At the r²SCAN level, LaNi2Si2 [P4/nmm] shows a reflectance at a wavelength of 450 nm of 40 %, a reflectance at a wavelength of 550 nm of 44 %, a reflectance at a wavelength of 633 nm of 45 % and a reflectance at a wavelength of 650 nm of 46 %.
At the HSE level, AgNiF6 [P2_1/c] shows a calculated bandgap of 1.80 eV.
At the r2SCAN+rVV10 level, C14H18N3OP [Cmc2_1] shows a C 2p electron count per atom (filled states) of 2.9, an occupied C 2p band centre relative to the VBM of -4.99 eV, a H 1s electron count per atom (filled states) of 0.7, an occupied H 1s band centre relative to the VBM of -5.93 eV, a P 3p electron count per atom (filled states) of 1.3 and an occupied P 3p band centre relative to the VBM of -6.78 eV.
At the r²SCAN level, Sr2MgNiSn6 [P-3m1] shows a Ni–Sn nearest-neighbor distance of 2.61 Å, a Mg–Sn nearest-neighbor distance of 2.99 Å and a Sr–Sn nearest-neighbor distance of 3.57 Å.
At the r2SCAN+rVV10 level, C11H10Cl2N2 [Cc] shows a hole eff. mass (7° from a) of 5.0 m₀, a b-axis hole effective mass of 15 m₀ and a hole mass 7° off the ab-plane normal of 16 m₀.
At the r²SCAN level, PdGaSb [P4_2/mmc] shows a calculated band gap including spin-orbit coupling of 0.00 eV.
At the r2SCAN+U level, ZnMnSiO4 [Cmcm] shows a Weiss constant θ of -88 K.
According to r²SCAN, KLiHgS2 [I-4m2] has an average electron effective mass of 0.25 m₀.
At the r2SCAN+U+rVV10 shifted to the HSE06 gap level, AgVBr4 [C2/c] shows a n (λ = 589 nm, E nearly ⊥ ab) of 2.24, a n(589 nm) at 9° from the a axis of 2.60 and a refractive index n along [010] at λ = 589 nm of 3.38.
At the r2SCAN+rVV10 level, La2MgN2I2 [I4/mmm] shows an in-plane electron effective mass m*_ab of 0.88 m₀ and a conduction-band effective mass along c of 0.58 m₀.
At the r²SCAN level, La2MgIr3Sb4 [P-4m2] shows an interband ε_2 averaged over 800–2500 nm of 21.
According to r²SCAN, BaAg4Au8 [I4/mmm] has a volume-normalized absorption cross section of a small nanosphere in water (400–700 nm) of 29 μm²/μm³ and a volume-normalized absorption cross section of a small nanosphere in water (700–1350 nm) of 3.8 μm²/μm³.